NaCaP (F-43m)
functional: PBEsol
theoretical band gap: 1.8 eV

InGaAlSb3 (P3m1)
functional: LDA
theoretical band gap: 0.0 eV

ScHfAg (P21/m)
functional: HSEsol
theoretical band gap: 0.0 eV

Zn2SnSeS3 (Cm)
functional: PBE0
theoretical band gap: 3.3 eV

Mn2CoAl (F-43m), -1% uniaxial strain along [001]
functional: r²SCAN
theoretical band gap: 0.0 eV

B19 WIr (Pmma), biaxially strained by -0.8% in the (001) plane
functional: HSE06
theoretical band gap: 0.0 eV

Cd2Zn3O5 (Cm), uniaxially strained by +1.2% along [100]
functional: DD-RSH-CAM
theoretical band gap: 2.4 eV
experiment: Cd0.4Zn0.6O (alloy, wurtzite, P63mc): optical gap = 2.95 eV (direct, electrodeposited polycrystalline film, optical transmission)

Au2Ga2S3Se (P3m1), pressure: 3 GPa
functional: optPBE-vdW
theoretical band gap: 0.0 eV

tellurobismuthite (Bi2Te3), pressure: 4.5 GPa
functional: r2SCAN+D3(BJ)
theoretical band gap: 0.5 eV
experiment: Bi2Te3 (tetradymite-type, R-3m) at ambient pressure: band gap = 0.13 eV (300 K)

Al3Te2Se (C2/m)
functional: LDA
theoretical band gap: 0.0 eV

NbNiCd (F-43m)
functional: HSE06
theoretical band gap: 0.0 eV

CaMg6Y (P4/mmm)
functional: r2SCAN+SOC
theoretical band gap: 0.0 eV

Zn5SeTe4 (R-3m)
functional: PBEsol
theoretical band gap: 0.0 eV

YAl2B2N5 (Imm2)
functional: LDA
theoretical band gap: 0.8 eV

AgZn2GaS4 (I-42m)
functional: mTASK
theoretical band gap: 3.2 eV

InGa2Bi3 (I-4m2), with the lattice vectors of InGa2Sb3
functional: HISS
theoretical band gap: 0.0 eV